Computed values

crystal & system & functional & remark & change in E_ads with respect to the pristine surface (positive = less strongly bound) [eV] \\
\hline
OH on Mo(110) precovered with 1.7 ethylbenzene molecules per nm² & 1.75 nm² cell, PhEt: ethylbenzene & optB88-vdW//rev-vdW-DF2 & the same calculation in rev-vdW-DF2 missed its lab check on clean surfaces; the search may have missed a lower arrangement of the layer; the clean surface's cell may differ in width & 0.17 \\
Ru(C6H6)(chd) adsorbed on Ru(0001) precovered with 7.5 NH per nm² & 1.59 nm² cell, chd: 1,3-cyclohexadiene & rev-vdW-DF2 & this method missed its lab check on clean surfaces; it binds differently on the clean surface & 0.92 \\
O₂(ads) on Ir(111) (1.9 CH3C5H4/nm² preadsorbed) & 1.61 nm² cell & optB88-vdW//rev-vdW-DF2 & the same calculation in rev-vdW-DF2 missed its lab check on clean surfaces; the clean surface's cell may differ in width & -0.19 \\
Rh(C2H4)2Cp adsorbed on Rh(211) precovered with 15.7 H per nm² & 1.78 nm² cell & optB88-vdW//rev-vdW-DF2 & the same calculation in rev-vdW-DF2 missed its lab check on clean surfaces; it binds differently on the clean surface & 1.97 \\
Ni(acac)2 adsorbed on Al/Ni-terminated NiAl(110) precovered with 21.9 Ni per nm² & 1.64 nm² cell, acac: acetylacetonate & r2SCAN+rVV10//rev-vdW-DF2 & the same calculation in rev-vdW-DF2 missed its lab check on clean surfaces; may include the slab's own magnetism; the program warned about an electronic state; it binds differently on the clean surface & -1.06 \\